At the PBE level, LiSc$_{2}$Si$_{2}$ (space group P4/mbm) shows an E$_{f}$ of -0.63 eV atom⁻¹.
At the r2SCAN+U level, La$_{2}$Mn$_{6}$O$_{9}$ (space group R$\bar{3}$) shows an E$_{f}$ of -2.35 eV atom⁻¹.